DFT results

formula & functional & remark & thermochemical threshold at 0 K [eV] \\
\hline
gas-phase dissociative electron attachment e⁻ + YEtCl2 → YCl2⁻ + C2H5 & PBE0-D3(BJ)//ωB97X-D3(BJ) & not checked against measurements & 1.35 \\
gas-phase dissociative electron attachment e⁻ + ZnCl(NEtMe) → Zn(NEtMe)⁻ + Cl & B2GP-PLYP-D3(BJ)//ωB97X-D3(BJ) & not checked against measurements & 3.26 \\